With r2SCAN ΔSCF on r2SCAN+rVV10 geometries, we obtain for a surface W atom (bonded to H and 10 W, and to Br of the adsorbate; 0.1 Å above the adsorbate-free surface's top heavy atom) beside reacted HBr (split into Br (on W) and H (on W)) on W(110) (clean surface) (coverage 0.88 × 10¹⁴ cm⁻²) (remark: its lab check passed, but had no case like this; other products may be lower) a W 4f7/2 core-level binding energy (CLBE, Fermi-level reference, aligned to one measured peak) of 31.37 eV, a ΔBE(W 4f7/2) vs. the substrate peak of -0.02 eV, an initial-state contribution to the W 4f7/2 core-level shift relative to the substrate peak of 0.14 eV and a relaxation contribution to the W 4f7/2 chemical shift with respect to the substrate peak of -0.16 eV.